Simulation summary

Cs2K2ZnP2 in R-3m, no. 166, +0.75% (11-20) biaxial strain by WC => elastic strain energy 0.468 meV atom⁻¹, average in-plane stress (σ_xx + σ_yy)/2 (tensile > 0) 0.259 GPa
AlGaN2 in R3m, +0.8% biaxial strain in the (0001) plane by DFT (LDA) => elastic strain energy 1.848 meV atom⁻¹, average in-plane stress (σ_xx + σ_yy)/2 (tensile > 0) 3.826 GPa
CaF2-type NiSi2, shear strain of +6.75% between the [110] and [001] directions by MACE-MPA-0 (machine-learned potential) => elastic strain energy 10.80 meV atom⁻¹, shear component of the stress tensor 3.801 GPa
1:2 ordered perovskite Ba3CaTa2O9, shear strain of +4.5% between the [1-100] and [11-20] directions by DFT-PBEsol => elastic strain energy 7.376 meV atom⁻¹, shear component of the stress tensor 3.625 GPa
InGa6P7 in R3m, no. 160, +1% (0001) biaxial strain by DFT (r2SCAN) => elastic strain energy 2.466 meV atom⁻¹, average in-plane stress (σ_xx + σ_yy)/2 (tensile > 0) 1.849 GPa
HgTe in F-43m, no. 216, -2.4% (001) biaxial strain by DFT-PBEsol => elastic strain energy 4.929 meV atom⁻¹, average in-plane stress (σ_xx + σ_yy)/2 (tensile > 0) -0.976 GPa
InGa3As4 in Pmm2, +0.5% biaxial strain in the (010) plane by r2SCAN+D4 => elastic strain energy 0.553 meV atom⁻¹, average in-plane stress (σ_xx + σ_yy)/2 (tensile > 0) 0.738 GPa
MgLu2GeO6 in R3, +2.4% biaxial strain in the (0001) plane, other dimensions held by SevenNet-0 (machine-learned potential) => elastic strain energy 16.07 meV atom⁻¹, average in-plane stress (σ_xx + σ_yy)/2 (tensile > 0) 8.883 GPa
HfSi5C6 in R3, no. 146, under biaxial strain of +3% in the (0001) plane, other dimensions fixed by CHGNet 0.3.0 (machine-learned potential) => elastic strain energy 24.58 meV atom⁻¹, average in-plane stress (σ_xx + σ_yy)/2 (tensile > 0) 11.37 GPa
Cs2O8IBr in I-4m2, no. 119, +1.5% (001) biaxial strain by DFT (r2SCAN) => elastic strain energy 0.876 meV atom⁻¹, average in-plane stress (σ_xx + σ_yy)/2 (tensile > 0) 0.426 GPa
Sr3PdAs4 in Immm, -1.2% biaxial strain in the (001) plane by MACE-MPA-0 (machine-learned potential) => elastic strain energy 1.889 meV atom⁻¹, average in-plane stress (σ_xx + σ_yy)/2 (tensile > 0) -0.946 GPa
CuPt-ordered InAlP2 in R3m, -2% biaxial strain in the (0001) plane by PET-OMat-S+D3(BJ) (machine-learned potential) => elastic strain energy 8.744 meV atom⁻¹, average in-plane stress (σ_xx + σ_yy)/2 (tensile > 0) -3.216 GPa
Ga3Al2P3Sb2 in Imm2, no. 44, -1% (001) biaxial strain by DFT (r2SCAN) => elastic strain energy 1.798 meV atom⁻¹, average in-plane stress (σ_xx + σ_yy)/2 (tensile > 0) -1.243 GPa
CaO2 in C2/c, +2% uniaxial strain along [010] by DFT (r2SCAN) => elastic strain energy 2.027 meV atom⁻¹, σ (uniaxial, tension positive) 2.636 GPa
HfS in I4_1md, no. 109, under biaxial strain of -3% in the (001) plane, other dimensions fixed by MACE-MPA-0+D3(BJ) (machine-learned potential) => elastic strain energy 47.70 meV atom⁻¹, average in-plane stress (σ_xx + σ_yy)/2 (tensile > 0) -16.61 GPa
InGaZnO4 in R3m, no. 160, under uniaxial strain of +1.5% in the [1-100] direction by PET-OMat-S (machine-learned potential) => elastic strain energy 1.250 meV atom⁻¹, σ (uniaxial, tension positive) 2.219 GPa